Computed values

[rev-vdW-DF2] interstitial P in the Mo(110) subsurface, energetically most favourable site 2.15–4.3 Å into the slab, at 1.8 P atoms per square nanometre (remark: this method missed its lab check on pure metals; in this small cell a structure with slid planes lies lower): phosphorus absorption energy (gas reference: PH3 minus 3/2 H2, negative for exothermic uptake) = 3.91 eV, ΔE vs. P(ads) = 6.37 eV